Computed values

Within r2SCAN+D3(BJ), a thin (110)-oriented layer of InAs (indium arsenide) (thickness t ≈ 9 Å) is found to have an E_vac − E_CBM of 4.09 eV.

Cs2CrFeCl6 in C2/m was studied in LDA+U, where its calculated energy gap equals 0.72 eV.